First-principles data

r2SCAN meta-GGA gives a Zn atom (bonded to 4 O; 3.86 Å from the defect) at an O vacancy (charge +2; the missing O was bonded to 2 Ga and 1 Zn; nearest metals Zn at 2.7 Å, Ga at 2.7 Å, Ga at 3.1 Å, Zn at 3.7 Å and Ga at 3.8 Å) in Ga-Zn-O in the amorphous phase (Ga:Zn at. ratio 1:1) (remark: not checked against measurements; a learned potential made the glass; without the cell's charged background, about 0.2 eV higher per unit of positive charge; with the core hole its sign may differ) an initial-state zinc 1s core-electron binding energy minus its mean value in the film without defects of 0.15 eV and a Zn 1s binding energy shift without final-state effects, relative to the same atom in the absence of the defect of 0.08 eV.
r2SCAN meta-GGA gives a Zn atom (bonded to 3 O; to 4 O without the defect; 1.73 Å from the defect) at an O vacancy (charge 0; the missing O was bonded to 1 Ga and 2 Zn; nearest metals Ga at 1.5 Å, Zn at 1.7 Å, Zn at 1.7 Å, Zn at 3.4 Å and Zn at 3.4 Å) in amorphous In-Ga-Zn-O (In:Ga:Zn = 1:1:4) (remark: not checked against measurements; a learned potential made the glass; with the core hole its sign may differ) an initial-state zinc 1s core-electron binding energy minus its mean value in the film without defects of 0.89 eV and a Zn 1s binding energy shift without final-state effects, relative to the same atom in the absence of the defect of 1.08 eV.